Simulation summary

| crystal | space group | case | method | remark | work function [eV] |
|---|---|---|---|---|---|
| (11-20) CrRu3 surface | P-6m2 | 4.0 Å thick | r2SCAN+rVV10 | - | 4.44 |
| Sc6In2N | Fm-3m | (111) surface, 15.4 Å film | r2SCAN+SOC | - | 3.91 |
| (110) TiAgAl2 surface | P4mm | 6.3 Å thick | PBEsol | - | 4.20 |
| SrAu2Ga2Sn | P-3m1 | (11-20) surface, 9.0 Å film | v2-sregTM | - | 3.78 |
| (100) TiCuSb surface | I4/mmm | 11.6 Å thick | r2SCAN | - | 4.41 |
| (010) HgSn3SbP surface | P2_1/m | 7.9 Å thick | GAM | - | 4.10 |
| (100) NbZnGa surface | P4/nmm | 9.2 Å thick | r2SCAN | - | 4.42 |
| (10-10) MnAl5 surface | P6_322 | 12.4 Å thick | OFR2 | doubtful | 4.08 |
| Y3PtZn3Si2 | - | film with its surfaces parallel to the (10-10) planes, ≈12-Å-thick layer with the outermost Y substituted by Lu, indices in the ordered crystal's lattice basis | HSE06 | - | 3.21 |
| (001) Fe13Si2 surface | C2/m | 14.0 Å thick | HSE06 | doubtful | 3.70 |
| MnIr5 | Cmmm | (010) surface, 11.4 Å film | PBEsol+SOC | - | 5.42 |
| CrGeO4 | I41md | (100) surface, 9.3 Å film | PBEsol | - | 5.85 |
| (101) NiAu surface | P4/nmm | 10.4 Å thick | r2SCAN | - | 4.81 |
| (110) Hf3RhCu2 surface | P4/mmm | 9.2 Å thick | HSE12 | - | 3.97 |
| V3S2 | I4/mmm | isolated sheet, number of layers: 3 | HSE06+D3(BJ) | - | 4.28 |
| Zr2InN | Cmcm | (001) surface, 9.2 Å film | TASK | - | 2.75 |
| IrNiO4 | P2/c | (001) surface, 10.0 Å film | LDA | doubtful | 6.02 |
| (10-10) Cu3Al surface | P6_3/mmc | 8.9 Å thick | MGGAC | - | 4.64 |
| Sc2RuAl3 | P63/mmc | (10-10) surface, 4.6 Å film | r2SCAN | - | 3.53 |
| (110) Fe5Co4 surface | I4/mmm | 11.9 Å thick | r2SCAN | - | 4.93 |
| (001) Y2InN surface | Cmcm | 12.0 Å thick | LDA | - | 2.96 |
| (100) Pt4CuSn surface | C2/m | 8.8 Å thick | HSE06 | - | 5.08 |
| (100) Rh3Pt surface | I4/mmm | 9.5 Å thick | BEEF-vdW | - | 5.42 |
| (11-20) La2Zr3Zn2 surface | R3m | 12.7 Å thick | HSE12s | - | 3.41 |